First-principles data

Q: What does LDA give for the (010) surface of Mg2Cu (Fddd) (6.7 Å film) (remark: doubtful)?
A: The density of states within about 0.2 eV of the Fermi level is 0.475 states/eV per atom.

Q: What does GGA-PBEsol give for C49 zirconium disilicide(001) (11.0 Å slab)?
A: The density of states within about 0.2 eV of the Fermi level is 0.286 states/eV per atom.

Q: What does r²SCAN+SOC give for AuNa2(100) (I4/mcm) (7.4 Å slab) (remark: doubtful)?
A: The density of states within about 0.2 eV of the Fermi level is 0.335 states/eV per atom.

Q: What does r²SCAN give for MoTiN2(11-20) (P63/mmc) (5.7 Å slab) (remark: doubtful)?
A: The density of states within about 0.2 eV of the Fermi level is 0.367 states/eV per atom.

Q: What does r²SCAN+rVV10 give for the (100) surface of LaMnAs (P4/nmm) (4.0 Å film) (remark: doubtful)?
A: The density of states within about 0.2 eV of the Fermi level is 0.245 states/eV per atom and the spin polarisation near the Fermi level is 53.86 %.

Task: estimate the LDA result for VTa (Cmmm).
Answer: density of states within about 0.2 eV of the Fermi level 1.723 states/eV per atom and mean Fermi velocity 3.966 10⁵ m/s

Q: What does optB88-vdW give for HfNiSi2 (Pmn21)?
A: The density of states within about 0.2 eV of the Fermi level is 0.272 states/eV per atom.

Task: estimate the revPBE result for Cu2Co(110) (I4/mmm) (3.5 Å slab).
Answer: density of states within about 0.2 eV of the Fermi level 0.688 states/eV per atom, spin polarisation near the Fermi level -50.27 % and largest spin moment on one atom 1.813 μB

Task: estimate the LDA result for TiNiCdTe4 (R3m).
Answer: density of states within about 0.2 eV of the Fermi level 0.737 states/eV per atom

Task: estimate the GGA-PBE result for hexagonal iron germanide (P6/mmm).
Answer: density of states within about 0.2 eV of the Fermi level 0.765 states/eV per atom, spin polarisation near the Fermi level -45.39 % and largest spin moment on one atom 1.443 μB
As measured, it has an ordered moment of 1.67 μB (hexagonal, for Fe, 4.2 K).

Q: What does GGA-PBEsol give for the (100) surface plane of vanadium dioxide(R) (13.7 Å slab)?
A: The density of states within about 0.2 eV of the Fermi level is 0.471 states/eV per atom, the spin polarisation near the Fermi level is 91.09 % and the largest spin moment on one atom is 1.261 μB.

Q: What does GGA-PBEsol give for orthorhombic copper diselenide(010) (9.2 Å slab)?
A: The density of states within about 0.2 eV of the Fermi level is 0.478 states/eV per atom.